adsorbate-free Ti (0001) facet, Co atom (in C6H5CoO; bonded to 6 C, and to 3 Ti of the surface) of the adsorbed product of the step CoCp(CO)2 → Co(C5H5)(CO)* + CO*, surface coverage 0.84 nm⁻²
functional: RPBE ΔSCF on r²SCAN+rVV10 geometries
remark: not checked against measurements; the product may have lower forms; less sure for a transition metal in a compound
core-level Co 2p3/2 binding-energy shift (relative to Co bonded to 7 C in gaseous CoCp(CO)2, after adding the adsorbate-free surface's work function): -3.35 eV

bare Co(0001), surface Co atom (bonded to 9 Co, and to O of the adsorbate; 0.2 Å above the adsorbate-free surface's top heavy atom) beside intact adsorbed MeSO3H, coverage 1.19 per nm²
functional: r²SCAN ΔSCF on r²SCAN+rVV10 geometries
remark: its lab check passed, but had no case like this; at best metastable, as a reacted form is lower; about the mean of a spin-split line
ΔBE(Co 2p3/2) vs. the substrate peak: -0.14 eV
initial-state contribution to the substrate-referenced cobalt 2p3/2 binding-energy shift: -0.16 eV
final-state relaxation term in BE(Co 2p3/2) − BE(substrate Co 2p3/2): 0.02 eV

adsorbate-free Al (111) facet, Co atom (in C5H5Co; bonded to 5 C, and to 4 Al of the surface) of the adsorbed product of the step CoCp2 → Co(C5H5)* + C5H5*, surface coverage 0.91 nm⁻²
functional: r²SCAN ΔSCF on r²SCAN+rVV10 geometries
remark: not checked against measurements; the product may have lower forms; less sure for a transition metal in a compound
core-level Co 2p3/2 binding-energy shift (relative to Co bonded to 7 C in gaseous CoCp(CO)2, after adding the adsorbate-free surface's work function): -3.91 eV
initial-state part of the Co 2p3/2 shift (relative to Co bonded to 7 C in gaseous CoCp(CO)2, after adding the adsorbate-free surface's work function): -0.70 eV
final-state (screening) part of the Co 2p3/2 shift (relative to Co bonded to 7 C in gaseous CoCp(CO)2, after adding the adsorbate-free surface's work function): -3.21 eV

adsorbate-free W (110) facet, Co atom (in C11H10Co2O5; bonded to 5 C and Co, and to W of the surface) of the adsorbed product of the step CCTBA → CO* + C11H10Co2O5* (CCTBA dissociates at its Co-C bond), surface coverage 0.88 nm⁻²
functional: PBEsol ΔSCF on r²SCAN+rVV10 geometries
remark: not checked against measurements; the product may have lower forms; less sure for a transition metal in a compound
core-level Co 2p3/2 binding-energy shift (relative to Co bonded to 5 C and Co in gaseous CCTBA, after adding the adsorbate-free surface's work function): -2.58 eV

Ru(0001) surface with a 1/4 ML p(2×2) oxygen adlayer in hcp hollow sites, Co atom (in C12H9Co2O6; bonded to 5 C) of reacted dicobalt hexacarbonyl tert-butylacetylene (split into C12H9Co2O6 (on O and Ru) and H (on Ru)), surface coverage 0.57 nm⁻²
functional: r²SCAN ΔSCF on r²SCAN+rVV10 geometries
remark: not checked against measurements; other products may be lower; less sure for a transition metal in a compound
core-level Co 2p3/2 binding-energy shift (relative to Co bonded to 5 C and Co in gaseous CCTBA, after adding the adsorbate-free surface's work function): -2.49 eV
initial-state part of the Co 2p3/2 shift (relative to Co bonded to 5 C and Co in gaseous CCTBA, after adding the adsorbate-free surface's work function): -0.41 eV
final-state (screening) part of the Co 2p3/2 shift (relative to Co bonded to 5 C and Co in gaseous CCTBA, after adding the adsorbate-free surface's work function): -2.08 eV